{"compound": "Cu2CdSnSeTe3", "space_group": "Ama2", "method": "DFT (PBEsol)", "formation enthalpy [eV per atom]": -0.20}
{"compound": "RuPd8", "space_group": "I4/mmm", "method": "r2SCAN meta-GGA", "remark": "doubtful: two programs disagree under PBEsol", "mean density of states in a window of roughly ±0.2 eV centred on E_F [states/eV per atom]": 0.859}
{"compound": "C₁₈H₁₀Cl₂N₂O₄", "space_group": "P2₁/c", "system": "P = 2 GPa", "method": "rVV10", "remark": "doubtful: a label or description may not fit the structure that was computed", "calculated E_gap [eV]": 0.00}
{"compound": "Li₄SnS₄", "space_group": "I4̄2m", "method": "r2SCAN meta-GGA", "lowest zone-center optical phonon frequency (negative if imaginary) [cm⁻¹]": 98.07}
{"compound": "VRhPtPd", "space_group": "P4mm", "method": "DFT (PBEsol)", "mean density of states in a window of roughly ±0.4 eV centred on E_F [states/eV per atom]": 0.978}
{"compound": "Al₄NP₂Sb", "space_group": "Ima2", "method": "AM05", "remark": "doubtful: it includes the strain energy of another functional's geometry", "formation enthalpy [eV per atom]": -0.34}
{"compound": "SrO₂", "space_group": "Pnma", "system": "+0.8% equibiaxial strain in (001)", "method": "DFT-LDA", "calculated E_gap [eV]": 2.37}
{"compound": "Fe7Co2", "space_group": "P-3m1", "method": "EAM (force field)", "Hill shear modulus [GPa]": 76.18, "Young's modulus (Voigt–Reuss–Hill average) [GPa]": 200.3, "elastic tensor component C11 [GPa]": 315.1, "elastic tensor component C12 [GPa]": 127.0, "elastic tensor component C13 [GPa]": 97.98, "elastic tensor component C33 [GPa]": 345.0}
{"compound": "LaYAl₂", "space_group": "Fm3̄m", "method": "MS0", "remark": "doubtful", "Fermi velocity averaged over the Fermi surface [10⁵ m/s]": 5.779}
{"compound": "ZrTi₂Nb₆", "space_group": "C2/m", "method": "HISS", "mean atomic volume [Å³ per atom]": 18.3}
{"compound": "In₃AlSb₄", "space_group": "Pmm2", "method": "HSE06 hybrid DFT", "theoretical density [g/cc]": 5.321, "⟨d_NN⟩ [Å]": 2.753}
{"compound": "La₂CrAlO₆", "space_group": "P4/mmm", "method": "HSE06+BSE", "remark": "not the ground state; doubtful", "E_b^exc of the direct-exciton ground state [eV]": 2.106}